First-principles data

* Ti2NbMo3 in R-3m: LDA (VWN)+SOC calculated energy band gap 0.00 eV
* rhombohedral LaSiO in R-3m: vdW-DF2 calculated energy band gap 0.54 eV
* cubic V3Mo5 in Im-3m: LDA (VWN) calculated energy band gap 0.00 eV
* tetragonal UPd2Si2 in I4/mmm: LDA+SOC calculated energy band gap 0.00 eV [expt.: band gap = 0 eV (ThCr2Si2 type, a metal, no gap)]
* AgNCO in Pm: HSE06+D3 calculated energy band gap 3.13 eV
* orthorhombic SrO2 in Pnma, (001) biaxial strain, ε = +1.6%: HSE06 hybrid DFT calculated energy band gap 4.40 eV
* monoclinic C14H24N2NiO15P4 in C2/c, at 4 GPa: HSE06 hybrid DFT calculated energy band gap 3.90 eV
* tetragonal WCrPd4 in P4/mmm, same cell size and shape as WMoPd4: r2SCAN meta-GGA calculated energy band gap 0.00 eV